crystal, system, theory, remark, "log10 θeq of the intact molecule at 250 °C, neglecting reactions"
amorphous SiO2 with 4.1 OH per nm², "WCl5 adsorbed, 1.45 nm² cell, gas at 10 Pa", transition-state theory on HSE06-D3(BJ)//r2SCAN+rVV10, not checked against measurements; one patch of a glass that a learned potential made; the slab has a lower form, -3.1
bare TiN(100) slab, "RuO4 adsorbed on a full inhibitor layer of thiophene (bound by thiophene → C4H3S* + ½ H2; 3.9 per nm²), 1.78 nm² periodic slab, gas held at 10 Pa", transition-state theory on optB88-vdW//r2SCAN+rVV10, not checked against measurements; its electronic state is in doubt; with estimated vibrations, 0.0
bare tungsten(110), "methoxo(methyl)bis(methylcyclopentadienyl)hafnium adsorbed on a full inhibitor layer of butanal (bound by butanal → C4H7O* + ½ H2; 4.0 per nm²), 1.48 nm² periodic slab, gas held at 10 Pa", transition-state theory on rev-vdW-DF2//r2SCAN+rVV10, not checked against measurements; with estimated vibrations, -9.8
a-Al2O3 with a surface OH coverage of 7.2 per nm², "H2 adsorbed on a full inhibitor layer of isopropanol (bound by iPrOH + OH* → C3H7O* + H2O; 3.6 per nm²), 1.11 nm² periodic slab, gas held at 10 Pa", transition-state theory on optB88-vdW//r2SCAN+rVV10, r2SCAN+rVV10 missed its lab check on layers' densities and losses; one patch of a glass that a learned potential made; the slab has a lower form, -8.5
bare Ru(0001), "tricarbonyl(trimethylenemethane)ruthenium adsorbed on a full inhibitor layer of isopropanol (bound by iPrOH → C3H7O* + ½ H2; 3.8 per nm²), less one molecule per cell,, 1.57 nm² cell, gas at 10 Pa", transition-state theory on rev-vdW-DF2//r2SCAN+rVV10, "not checked against measurements; the inhibitors move aside, over an unknown barrier; with estimated vibrations", 0.0
a-HfO2 with a surface OH coverage of 6.7 per nm², "PH3 adsorbed, 1.19 nm² periodic slab, gas held at 10 Pa", transition-state theory on ωB97M-V//r2SCAN+rVV10, not checked against measurements; one patch of a glass that a learned potential made, -5.5
amorphous Si3N4 with 4.3 NH2 and 4.3 NH per 100 Å² of surface, "tris(tert-butoxy)(hydroxy)silane adsorbed, 1.16 nm² periodic slab, gas held at 10 Pa", transition-state theory on ωB97M-V//r2SCAN+rVV10, not checked against measurements; crowded by its periodic images; one patch of a glass that a learned potential made; the slab has a lower form, -1.7
bare copper(111), "RuO4 adsorbed on a full inhibitor layer of butylamine (bound by BuNH2 → C4H10N* + ½ H2; 6.1 per nm²), 1.48 nm² periodic slab, gas held at 10 Pa", transition-state theory on rev-vdW-DF2//r2SCAN+rVV10, "not checked against measurements; it binds more strongly between the inhibitors; the adsorbed precursor is ionized, so this holds only at about one per cell; with estimated vibrations", -5.2
bare molybdenum(110), "trichloro(cyclopentadienyl)hafnium adsorbed, 1.12 nm² periodic slab, gas held at 10 Pa", transition-state theory on r2SCAN+rVV10, the adsorbed molecule has a nearly broken bond, 0.0